1. LiFe$_2$P$_2$O$_8$ in Cm: PBE+U calculated lowest unoccupied minus highest occupied band energy on the Brillouin-zone sampling grid (can exceed the band gap, 0 if smaller than 0.1 eV) 1.94 eV
2. tau-boride Ni$_{20}$Al$_3$B$_6$: PBE calculated lowest unoccupied minus highest occupied band energy on the Brillouin-zone sampling grid (can exceed the band gap, 0 if smaller than 0.1 eV) 0.00 eV